r²SCAN+rVV10 gives an isolated slab with 7 metal-atom layers built from bulk P21/c ZrO2 in the (010) orientation (pristine surface) (remark: not checked against measurements) an E_surf (mean of both faces) of 1.63 J m-2, an energy above the bulk monoclinic (P21/c) polymorph of 389.7 meV per cation and an absolute vacuum-level difference between the two surfaces of 0.00 eV. one-shot HSE06 on r²SCAN+rVV10 orbitals and geometries predicts that an isolated slab with 5 metal-atom layers built from bulk P21/c Hf0.5Zr0.5O2 in the (-111) orientation (interleaved Hf and Zr planes, top and bottom surfaces each with 4 H2O adsorbed per 44 Å² cell) (remark: the same calculation in r2SCAN+rVV10 missed its lab check) has an E_surf (mean of both faces, relative to the crystal and free H2O at 0 K) of -0.30 J m-2 and an adsorption energy per H2O relative to the bare film (negative if favorable) of -0.948 eV. LDA on r²SCAN+rVV10 geometries predicts that a substrate-free HfO2 film 5 cation layers thick, cut parallel to the (211) plane of the antipolar Pbca crystal (indices based on a 10.0 × 5.2 × 5.0 Å unit cell, +1.5% in-plane biaxial strain, no adsorbates) (remark: not checked against measurements) has an E_surf (mean of both faces, relative to the equally strained crystal) of 1.61 J m-2, a formation energy from unstrained monoclinic (P21/c) bulk of 528.6 meV per cation, an energy of the equally strained parent crystal relative to the unstrained bulk monoclinic (P21/c) phase of 66.1 meV per cation and an absolute vacuum-level difference between the two surfaces of 0.00 eV.